First-principles data

r²SCAN+rVV10 run on Zn-Ge co-doped wurtzite GaN with 25% Zn and 25% Ge on the cation sites, fully relaxed Ga24Zn12Ge12N48 supercell, one special quasi-random structure finished: crystallographic density = 6.090 g cm⁻³, ω_eff,⊥ of the polar phonons (⊥ c) = 524 1/cm, effective polar phonon frequency (∥ c) = 514 1/cm
rev-vdW-DF2 run on H-terminated Si(110) (one H per surface Si atom), ordered monolayer of the alkene C20H40 (Si-H* + R-CH=CH2 → Si-CH2CH2R*, R = octadecyl) (remark: this kind of calculation missed its lab check) finished: preferred areal density based on per-molecule energy (3.19 versus 4.79) = 3.19 molecules/nm²
TASK on r²SCAN geometries run on InSb (F-43m) with Be on 6.25% of the In sites (9.0×10²⁰ cm⁻³), periodic array of neutral dopants, at the undoped r2SCAN+rVV10 lattice, no spin-orbit coupling (remark: the same calculation in HSE06 missed its lab check) finished: calculated band-gap change ΔEg for jellium hole doping of the pure host to the same carrier concentration = 0.007 eV, increase in the optical gap ΔEg,opt (undoped host, equal hole density in jellium) = 0.629 eV, m*_opt (undoped host + jellium, same hole concentration) = 0.390 m₀, unscreened plasmon energy of the undoped host at matched hole density in a homogeneous neutralizing background = 1.79 eV
LDA run on antipolar Pbca ZrO2 co-doped with 3.12% Sc on the cation sublattice and 1.56% H on the anion sublattice, fully relaxed Zr31ScO63H supercell, one special quasi-random structure (remark: not checked against measurements) finished: energy above the polar orthorhombic phase (Pca2_1) = -12.0 meV per formula unit
rev-vdW-DF2 with HSE06 band edges run on orthorhombic perovskite O3PbZr (Pbam), beryllium dopant on a zirconium site, chemical potentials referenced to the elemental phases (remark: not checked against measurements) finished: formation energy for EF in the middle of the band gap = 4.65 eV, energetically most favorable charge state, Fermi level halfway between VBM and CBM = -2 e
DD-PBE0 on HSE06 geometries run on AlN, lithium dopant on an aluminum site next to a boron dopant on an aluminum site, charge -1, spin 1/2, about C1 symmetry, nucleus: Al with 4 N at 1.88 to 1.93 Å, 4.31 Å from the atom with the most spin finished: quadrupole coupling constant CQ(²⁷Al) = 2.89 MHz, local spin population from Voronoi analysis = 0.010 electrons
r²SCAN run on Ru (P63/mmc), Cu-S pair (Cu on Ru's site and S on Ru's site), 96-site supercell, 2.99 Å apart, on lattice sites 2.65 Å apart, sharing 2 host neighbours finished: relaxation volume difference ΔΩ_rel (pair minus sum of isolated defects) = 0.0 Å^3, maximum displacement d_max of the host atoms = 0.06 Å, Bader charge on Cu = 0.08 e, nearest Cu–Ru separation = 2.64 Å, displacement of Cu from the ideal lattice site = 0.04 Å, Bader charge on S = -0.55 e
ωB97X-D3(BJ) run on the gas-phase abstraction Rh(EtCp)(cod) + CH3 → Rh(cyclo[C(CHCH3)CHCHCHCH])(cod) + CH4, cod: 1,5-cyclooctadiene finished: entropy of activation at 298 K and 1 bar (doublet pathway, from separated reactants) = -141.5 J/(mol K), ZPE correction to the doublet barrier height measured from the isolated reactants = -3.1 kJ mol⁻¹
r²SCAN run on theta-Al2O3 (C2/m), vacancy of Al, on the Al site with 4 O neighbours at a mean 1.77 Å, net spin 1 μB at charge -2 and 0 μB at charge -3 (remark: an unsure charge correction; from an extrapolated curve; such barriers missed their lab check, and real ones can be far lower) finished: height of the crossing point above the initial-state minimum in the configuration coordinate diagram, hole capture at q = -3 = 0.20 eV
RPBE//r²SCAN+rVV10 run on germanium (110), monolayer hydrogen-terminated (one H per top Ge atom), after 2.2 H per nm² are replaced by bromine, reaction H(surface) + HBr(g) → Br(surface) + H2(g), periodic surface cell, 1.36 nm² in area (remark: r2SCAN+rVV10 missed its lab check on metals) finished: integral reaction energy at this coverage, averaged from zero coverage = -0.61 eV, ΔEr averaged over the coverage interval starting at 0.7 nm⁻² and ending at this coverage = -0.60 eV
HSE run on O on C's site with added H near the interface of nitrided SiO2 on the polar faces of 4H-SiC, interface 1 of nitrided SiO2 on Si-face 4H-SiC (0001), 3.3 Å into the 4H-SiC (remark: one site in one model; this method missed its lab check) finished: a_iso (29Si, atom with the most spin, q = +2) = -321.0 MHz
binary-encounter-Bethe (BEB) theory on G0W0 levels//ωB97X-D3(BJ) run on gaseous Hf(vinyl)(OMe)3, name: trimethoxo(vinyl)hafnium (remark: not checked against measurements) finished: σ_max (total electron-impact ionization) = 24.9 Å², electron energy E_max at peak ionization cross section = 78 eV
GGA-PBEsol run on Ca-Hf co-doped wurtzite Al0.67Sc0.33N with 8.33% Ca and 8.33% Hf on the cation sites, no applied stress, one quasirandom Al24Sc16Hf4Ca4N48 supercell, single-domain homogeneous reversal by way of the h-BN-type structure (remark: the same calculation in r2SCAN+rVV10 missed its lab check; real films switch at far lower fields) finished: intrinsic Ec from the steepest slope of the path (forward) = 4.6 MV/cm, intrinsic coercive field from max. dE/dP along the path, backward switching = 3.2 MV/cm
B2GP-PLYP-D3(BJ)//ωB97X-D3(BJ) run on gas-phase dissociative electron attachment e⁻ + SbCl2(NEt2) → SbCl2 + NEt2⁻ (remark: not checked against measurements) finished: thermochemical threshold at 0 K = 1.78 eV
r²SCAN+rVV10 run on β-Si3N4(0001) with 6.0 NH2 and 6.0 NH per nm², band of the torsion of NH2 bonded to Hf (2 modes per cell) at the reacting site after the step N-H* + N-Hf(NH2)3* → (N)2Hf(NH2)2* + NH3 (earlier: HfCl4 binds at N-H and loses Cl as HCl, then NH3 replaces the grafted group's Cl with NH2, releasing HCl (three times)), 1.5 nm² cell (remark: such values missed their lab check in r2SCAN+rVV10; the product may have lower forms; less sure, as it couples to atoms that were held) finished: intensity-weighted harmonic frequency ΣI_iω_i/ΣI_i = 415 1/cm, vibrational wavenumber in the harmonic approximation with hydrogen exchanged for deuterium = 296 1/cm
HSE06 on r²SCAN geometries run on a-InZnO (In:Zn = 2:1), O atom (bonded to 3 In and 1 Zn; 3.22 Å from the defect) at an O vacancy holding one H (charge +1; as H on metal; the missing O was bonded to 4 In; nearest metals In at 1.9 Å, In at 2.1 Å, In at 2.4 Å, In at 2.6 Å and In at 3.3 Å) (remark: such values missed their lab check; a learned potential made the glass) finished: C_Q(¹⁷O) = 2.84 MHz
HSE run on O_i near the SiO2/Al0.25Ga0.75N interfaces (polar faces of Al0.25Ga0.75N), 2.4 Å into the Al0.25Ga0.75N from interface 2, the N face, (000-1), of Al0.25Ga0.75N against SiO2, bonded to 2 Al + 2 Ga at charge +2, bonded to 2 Al + 1 Ga at charge -2, Fermi level at the VBM of Al0.25Ga0.75N, against O2 molecules (remark: one site in one model; includes a wider rearrangement of the stack; not converged with the cell's size; an unsure charge correction; not checked against measurements) finished: formation energy (q = -2) = 5.43 eV
rev-vdW-DF2 run on Rh in place of one Al atom 5.4 Å below the Al-terminated Al3Ti(110) surface finished: height of the rhodium atom over the uppermost atoms of the pristine surface = -5.38 Å, distance of Rh from the ideal lattice position = 0.02 Å, distance from the rhodium atom to its nearest aluminum neighbor = 2.65 Å, distance from the rhodium atom to its nearest titanium neighbor = 2.82 Å, Rh Bader charge = -2.25 e, largest shift in a host atom's position = 0.11 Å
LAK on r²SCAN geometries run on a-InGaZnO (In:Ga:Zn = 3:2:1), O atom (bonded to 3 In and 1 Zn at 2.00 to 2.27 Å), pristine, quenched model 7 (remark: such values missed their lab check; a learned potential made the glass; the sign means little, as η is near 1) finished: C_Q(¹⁷O) = 1.38 MHz
HSE run on O-vacancy defect in a-In-Si-Zn-O of metal composition In:Si:Zn = 3:1:2 (atomic), 3 sites averaged, 2 In and 1 Zn around the O site, EF at the conduction band minimum, chemical potential referenced to ½O2 (remark: a learned potential made the glass; not checked against measurements; some of its traps are shallow in r2SCAN, and may ionise in a larger cell) finished: defect formation energy, q = 0 = 3.05 eV
HSE run on InP, antisite phosphorus on the indium sublattice next to antisite phosphorus on the indium sublattice, charge -1, spin 1/2, about C1 symmetry, nucleus: P with 2 P at 2.23 to 2.24 Å, part of the defect and with the most spin (remark: this charge is never the stable one; the isotropic part lacks core polarization) finished: isotropic ³¹P hyperfine coupling constant = 584 MHz, axial hyperfine parameter b of phosphorus-31 (with A∥ = a + 2b) = 142 MHz
rev-vdW-DF2 run on SiH3Cl adsorbed on Si-terminated CoSi2(111) precovered with 2.7 Me-amd per nm², 1.49 nm² cell, Me-amd: N,N'-dimethylacetamidinate (remark: this method missed its lab check on clean surfaces; the layer has a lower arrangement that the search missed; the clean surface's cell may differ in width) finished: ΔΔE_ads vs. clean surface (positive = weaker binding) = -0.26 eV
HSE06 ΔSCF on r²SCAN+rVV10 geometries run on fluorinated bixbyite Y2O3(111) with a bridging fluorine density of 3.1 × 10¹⁴ cm⁻², C atom (in C2H5S; bonded to 3 H and C) of reacted EtSH (split into C2H5S (on Y) and H (on O)), adsorption density 0.52 nm⁻² (remark: not checked against measurements; other products may be lower) finished: shift in carbon 1s binding energy from that of C bonded to 3 H and C in ethyl mercaptan vapor = -1.33 eV
HSE run on Si dangling bond backed by Si_2O, with added OH, in the interface region of HfSiO4 on a Si(001) substrate, depth 0.7 Å in the Si, upper (001) face against HfSiO4, interface 1 (remark: one site in one model; shallow levels aren't counted; a lower structure may be missing) finished: single stable charge state over the full range of EF in the Si gap = 0.00 e